Computed values

According to r²SCAN, a Ga atom (bonded to 4 O; 3.99 Å from the defect) at interstitial H (charge -1; as a hydroxyl; nearest metals In at 2.5 Å, In at 2.7 Å, Zn at 2.7 Å, In at 2.7 Å and In at 2.9 Å) in low-density amorphous InGaZnO$_{4}$ (5.53 g/cm³) (remark: not checked against measurements; a learned potential made the glass; metals trap two of the electrons, and in HSE06 such forms are almost never as stable as charge +1; includes a lasting rearrangement of the glass; without the cell's charged background, about 0.2 eV higher per unit of positive charge; with the core hole its sign may differ) has an initial-state Ga 1s core-level shift (CLS) from the mean Ga binding energy in the defect-free film of 0.28 eV and an initial-state Ga 1s core-level shift (CLS) from the same atom's binding energy in the pristine structure of 0.01 eV.

According to r2SCAN+rVV10, a shorted capacitor of polar (Pca21) HfO2 (001) between Ti-ended TiN(111) electrodes (8 cation planes thick, rock-salt TiN strained to fit the film, abrupt single-domain model, polarization counted from cubic fluorite) (remark: not checked against measurements) has a normal component of the zero-field polarization for the geometry of the film's central layers, measured from centrosymmetric cubic fluorite of 55.3 μC cm⁻², an electric displacement field (D) at the film midplane of 55.3 μC cm⁻², an ε$_{zz}$ at the film center (relative to bulk at the same in-plane lattice) of -0.1 % and a mean bulk cation–anion polar displacement along the out-of-plane direction of 0.29 Å.

According to scalar-relativistic r2SCAN, an isolated Cl⁰–Zr⁰ atom pair (lowest-energy electronic solution found) has a splitting between the two lowest-energy electron configurations found (R = 1.6 Å) of 0.25 eV, a splitting between the two lowest-energy electron configurations found (R = 1.8 Å) of 0.09 eV and a splitting between the two lowest-energy electron configurations found (R = 2 Å) of 0.11 eV.

According to HSE06 on r2SCAN geometries, an O atom (bonded to 3 Ga; 2.98 Å from the defect) at an O vacancy holding one H (charge +1; as H on metal; the missing O was bonded to 2 Ga and 1 Zn; nearest metals Ga at 1.9 Å, Zn at 1.9 Å, Ga at 2.4 Å, Ga at 3.7 Å and Zn at 3.9 Å) in amorphous phase of In-Ga-Zn-O with 1:3:2 cation stoichiometry (remark: such values missed their lab check; a learned potential made the glass) has a ¹⁷O quadrupolar coupling constant C_Q of 6.30 MHz.

According to harmonic transition-state theory on RPBE//rev-vdW-DF2, O$_{2}$* dissociation to 2 O* on acac/Rh(111) at 1.9 acac/nm² (1.57 nm² cell, acac: acetylacetonate) has a log10 of the forward rate coefficient in s⁻¹ at 200 °C of 12.0, a log10 of the forward rate coefficient in s⁻¹ at 300 °C of 12.2, a log10 of the forward rate coefficient in s⁻¹ at 400 °C of 12.3 and a log₁₀(k_−1/s⁻¹), reverse step, per site with θ = 1 for each reacting adsorbate, T = 300 °C of -7.8.

At the HSE level, the Cl_O defect in a-In-Zn-O (In/Zn = 1/1) (per-site values, averaged) (remark: a learned potential made the glass; not checked against measurements; the sites that gave a value needn't be typical) shows a ΔE for filling V_O with ½Cl$_{2}$ (q = 0 → +1, E$_{F}$ = E$_{CBM}$, negative if favorable) of -2.05 eV and a ΔE for filling V_O with ½Cl$_{2}$ (q = +2 → +1, E$_{F}$ = E$_{CBM}$, negative if favorable) of -1.66 eV.

At the scalar-relativistic r2SCAN level, an isolated Rh⁰–Ta⁰ atom pair (lowest-energy electronic solution found) shows a HOMO eigenvalue at an interatomic distance of 0.35 Å of -1.91 eV, a HOMO eigenvalue at an interatomic distance of 0.4 Å of -3.45 eV, a HOMO eigenvalue at an interatomic distance of 0.45 Å of -3.64 eV, a HOMO eigenvalue at an interatomic distance of 0.5 Å of -3.62 eV, a HOMO eigenvalue at an interatomic distance of 0.6 Å of -2.73 eV and a HOMO eigenvalue at an interatomic distance of 0.7 Å of -4.20 eV.

According to B3LYP-D4/C-PCM with 12 explicit outer waters, [Ti(C$_{7}$H$_{5}$O$_{2}$)(OH)$_{3}$(H$_{2}$O)$_{2}$]⁰(aq) (octahedral, singlet, ligand bound by 1 carboxyl O; ligand, in any protonation state: benzoate) has a mean Ti–O_carboxyl distance of 2.091 Å, a d$_{avg}$(Ti–OH) of 1.836 Å, an average titanium–water bond length of 2.202 Å, a count of donated hydrogen bonds to outer-sphere water of 6 and a number of solute–outer water hydrogen bonds with the solute as acceptor of 5.

At the r2SCAN-D4//ωB97X-D3(BJ) level, gaseous Ir(C2H4)⁺ (triplet, cation of: (ethylene)iridium) (remark: the singlet is spin-contaminated, so the true gap is probably about twice this) shows a singlet–triplet electronic energy gap (E$_{S}$ − E$_{T}$) of 0.25 eV.

According to RPBE//rev-vdW-DF2, the surface reaction CHCHCHC_ads → CHCHC_ads + CH_ads over Pt(111) (remark: not checked against measurements) has a Δ$_{r}$E for separately adsorbed species of 0.04 eV.

At the B2GP-PLYP-D3(BJ)//ωB97X-D3(BJ) level, the gas-phase dissociation SbEt2 → SbEt + C2H5 (remark: not checked against measurements) shows a bond strength (BDE, 0 K) of 2.06 eV.

According to rev-vdW-DF2, the reaction Ru(C2H5)Cp(CO)2* + O* → Ru(CH3CH)Cp(CO)2* + OH* on Ru(0001) precovered with 7.5 O per nm² (surface cell area 1.59 nm²) (remark: this method missed its lab check on clean surfaces' barriers; an adsorbed state may be short-lived) has an E$_{a}$ relative to separately adsorbed reactants of 1.13 eV.

According to PBE0-D3(BJ)/SMD//B3LYP-D4 with no outer waters, the aqueous conversion of [GeF2(OH)2(H2O)2] (octahedral, singlet) to [GeF2(OH)2] (tetrahedral, singlet) (reaction balanced with liquid water) (remark: not checked against measurements) has a ΔG° at 25 °C of -23.0 kJ/mol.

At the HSE level, B2 MgAu in Pm-3m (remark: not checked against measurements) shows a Sharvin conductance per unit area through the (001) plane of 0.817 ×10¹⁵ S/m², a Sharvin conductance per unit area through the (110) plane of 0.846 ×10¹⁵ S/m², a Sharvin conductance per unit area through the (111) plane of 0.891 ×10¹⁵ S/m² and an average Sharvin conductance per unit area over all plane orientations of 0.849 ×10¹⁵ S/m².

At the transition-state theory on r2SCAN+rVV10 level, the ligand transfer O* + COF2 → O-COF* + F*, which hands F to a top Mo atom (originally bonded to 6 O) on clean (010) facet of α-MoO$_{3}$ (1.29 nm² surface cell) (remark: not checked against measurements; the slab may be too thin) shows a log10(rate/s⁻¹) per free site, from the gas at 1 Torr and 150 °C of -13.7, a log10(rate/s⁻¹) per free site, from the gas at 1 Torr and 250 °C of -10.8, a log10(rate/s⁻¹) per free site, from the gas at 1 Torr and 350 °C of -8.9, a log10 of the rate constant (s⁻¹) from the adsorbed state at 150 °C of -6.1, a log10 of the rate constant (s⁻¹) from the adsorbed state at 250 °C of -2.8 and a log10 of the rate constant (s⁻¹) from the adsorbed state at 350 °C of -0.5.

According to RPBE on rescaled r2SCAN geometries, a Cl interstitial defect (Cl$_{i}$) in TiSi$_{2}$ in #70 (Cl on the Si site with the host atom pushed off it, p(Cl$_{2}$) = 1 bar, assuming no compound formation) (remark: not checked against measurements) has a log₁₀ c$_{eq}$ (dissolved Cl atoms per host atom, T = 100 °C) of -56.9, a log₁₀ c$_{eq}$ (dissolved Cl atoms per host atom, T = 400 °C) of -33.6 and a log₁₀ c$_{eq}$ (dissolved Cl atoms per host atom, T = 800 °C) of -22.7.

According to r2SCAN on HSE06 geometries, Fe on Si's site in α-quartz SiO2 in P3221 (charge +1, spin 3/2, about C2 symmetry, nucleus: O with 2 Si at 1.60 to 1.63 Å, 4.22 Å from the atom with the most spin, mean of 2 alike, the higher in isotropic coupling's size of 2 such) (remark: in a test radical the isotropic part was over 25% off the all-electron value) has an isotropic ¹⁷O hyperfine constant A$_{iso}$ of 0.49 MHz and an electron–nuclear dipolar coupling constant T for ¹⁷O (A∥ = A$_{iso}$ + 2T) of 0.55 MHz.

At the r2SCAN+rVV10 level, a wurtzite Al$_{0.75}$Sc$_{0.25}$N(0001) capacitor with short-circuited Cr(111) electrodes (8 cation planes thick, ordered alloy with zigzag chains of the rarer cation, bcc Cr strained to fit the film, abrupt single-domain model, planes counted from the interface that the polarization points away from) (remark: not checked against measurements; the electrode is strained by up to 7.1%; an electrode reconstructed) shows a Bader charge averaged over the cations in cation plane 7 of 2.26 e and a Bader charge averaged over the cations in cation plane 8 of 2.07 e.

At the r²SCAN level, polar orthorhombic Hf$_{0.5}$Zr$_{0.5}$O$_{2}$ (space group 29) with a cation-site Si fraction of 6.25% ((111) thin film, in-plane biaxial strain -1%, one Hf$_{15}$Zr$_{15}$Si$_{2}$O$_{64}$ quasirandom supercell, homogeneous ferroelectric switching along the Pbcm path in which O²⁻ penetrates the cation planes) (remark: the same calculation in r2SCAN+rVV10 missed its lab check; real films switch at far lower fields) shows a theoretical intrinsic coercivity from the steepest slope of the polarization-reversal path, forward of 20.3 MV/cm and an intrinsic switching field from the maximum slope of the energy path, backward of 21.1 MV/cm.

At the r2SCAN with HSE06 band edges level, interstitial As in wurtzite GaN in P63mc (in the growth that favours it most, with chemical potentials relative to the elements of -0.63 eV for As) (remark: a lower state may be missing; an unsure finite-size correction; not checked against measurements) shows a formation energy at the VBM for charge state +3 of 4.38 eV.

According to DD-PBE0 on r2SCAN+rVV10 geometries, PrScO3 in Pnma (remark: 4f levels left out) has a computed band gap E$_{g}$ of 6.3 eV. In experiments on it, the band gap is 4.74 eV.

According to r2SCAN+rVV10, the reaction Hf(NH2)2* + 2 F* → Hf vacancy + HfF2(NH2)2(g) at a top Hf atom (originally bonded to already come out onto the surface, 6.3 Å from its site, and has 6 F) on fluorine-terminated m-HfO$_{2}$($\bar{1}$11) with a F surface density of 18.3 nm⁻² (1.31 nm² cell of a rebuilt version of the surface) (remark: not checked against measurements; the surface has many rebuilt forms, and lower ones may exist; the surface is metastable, as it has a lower form) has an energy cost of releasing the etch product from the surface into the gas phase of 3.63 eV.

At the r2SCAN+rVV10 level, wurtzite GaN alloyed with Zn and Nb at 33.3% and 16.7% of the cation sites, respectively (stress-free, single Ga$_{24}$Zn$_{16}$Nb$_{8}$N$_{48}$ special quasirandom structure, collective polarization reversal through the hexagonal-BN-like intermediate) shows a transition-state cell volume normalised by the number of cation sites of 23.17 Å^3, a (c/a)_TS of 1.391 and a computed band gap E$_{g}$ (at the transition state) of 1.6 eV.

At the transition-state theory on ωB97M-V//PBE0-D3(BJ) level, the gas-phase reaction Al(OEt)3 → Al(OH)(OEt)2 + C2H4 (remark: not checked against measurements) shows a log10 k∞ (s⁻¹) at 200 °C of -15.5, a log10 k∞ (s⁻¹) at 300 °C of -10.3 and a log10 k∞ (s⁻¹) at 400 °C of -6.6.